r²SCAN on HSE06 geometries run on wurtzite gallium mononitride (space group #186), point defect Ag_i, charge +2, spin 1/2, about Cs symmetry, nucleus: Ga with 4 N at 1.88 to 2.03 Å and 1 Ag at 2.53 Å, 4.24 Å from the atom with the most spin, mean of 2 alike finished: nuclear quadrupole coupling constant (NQCC) of gallium-69 = -30.8 MHz, Voronoi spin population of the atom = 0.000 electrons
r²SCAN on HSE06 geometries run on beta-gallia (space group #12), Ca_Ga–H_i complex, charge +1, spin 1/2, on the Ga site with 6 O at a mean 2.00 Å, about C1 symmetry, nucleus: Ga with 6 O at 1.94 to 2.07 Å, 4.39 Å from the atom with the most spin finished: nuclear quadrupole coupling constant (NQCC) of gallium-69 = 12.5 MHz, Voronoi spin population of the atom = 0.000 electrons